SnGeSiC<sub>7</sub> (Cm, no. 8)
functional: GGA-PBEsol
enthalpy of formation: 0.70 eV/atom

BaPd<sub>2</sub>SnSb (P4/nmm, no. 129), neutral barium-site vacancy, 30 atoms per supercell
functional: r2SCAN meta-GGA
mean radial displacement of the defect's first coordination shell (positive outward): -0.026 Å
largest host-atom relaxation distance: 0.076 Å

WPd<sub>4</sub> (I4/m, no. 87), (001) face, d<sub>slab</sub> = 3.8 Å
functional: r2SCAN meta-GGA
mean nearest-neighbor separation: 2.581 Å
film thickness measured between the outermost atomic centers: 2.144 Å
minimum interatomic distance: 2.581 Å

Pb<sub>2</sub>SnSSe<sub>2</sub> (Imm2, no. 44), (100) face, d<sub>slab</sub> = 6.3 Å
functional: HSE06 hybrid DFT
theoretical band gap E<sub>g</sub>: 0.62 eV